DFT results

formula & case & functional & remark & Y 3d5/2 binding energy (referenced to the vacuum level of the adsorbate-free surface, calibrated to one measured line) [eV] \\
\hline
fluorinated bixbyite Y2O3(111), with 3.1 bridging F per nm² & surface Y atom (bonded to 5 O, and to 2 O of the adsorbate; 1.4 Å below the adsorbate-free surface's top heavy atom) beside reacted hexafluoroacetylacetone (enol) (split into C5HF6O2 (on Y) and H (on O)), coverage 0.52 per nm² & HSE06 ΔSCF on r²SCAN+rVV10 geometries & its lab check passed, but had no case like this; its calibration, in a metal, may not carry over; other products may be lower; less sure for a transition metal in a compound & 161.61 \\